Calculated properties

At the HSE06 level, Cs3Sm2DySe6 [C2/m] (remark: 4f levels left out) shows a calculated electronic band gap of 2.55 eV.